First-principles data

| Compound | Case | Method | Remark | IR intensity per cell with the field normal to the surface [km/mol] |
|---|---|---|---|---|
| hydroxylated (101) face of α-cristobalite SiO<sub>2</sub> with 4.9 OH nm⁻² present as single silanols | band of the rock of CH3 bonded to C (mixed with the rock of CH3 bonded to N; the highest in wavenumber of 3 such; 5 modes per cell) at the reacting site after the step O-H* + Hf(NEtMe)4 → O-Hf(NEtMe)3* + HNEtMe, cell area 1.6 nm² | r2SCAN+rVV10 | not checked against measurements; the product may have lower forms | 180 |
| Si(100)-(2×1), with one OH and one H on each dimer, and every OH on the same side of the row | band of the Mo-Cl stretch of Cl bonded to Mo (mixed with the skeletal bend at Mo bonded to Cl and three O; one mode per cell) at the reacting site after the step O-H* + MoO2Cl2 → O-MoO2Cl* + HCl, 1.2 nm² cell | r2SCAN+rVV10 | not checked against measurements; this method's intensities are noisy on Si and Ge, and weak ones by twofold or more; the product may have lower forms | 28 |